Simulation summary

crystal; system; functional; remark; Ru 3d5/2 core-level binding energy (CLBE, Fermi-level reference, aligned to one measured peak) [eV]; Ru 3d5/2 binding energy shift relative to the substrate peak [eV]
Ru(0001)-p(2×2)-O (θ = 1/4, hcp sites); "surface Ru atom (bonded to O and 9 Ru, and to F of the adsorbate; 1.1 Å below the adsorbate-free surface's top heavy atom) beside reacted SF6 (split into F3S (with no bond to the surface) and 3 × F (on Ru)), coverage 0.99 per nm²"; RPBE ΔSCF on r²SCAN+rVV10 geometries; "its lab check passed, but had no case like this; other products may be lower"; 280.18; 0.19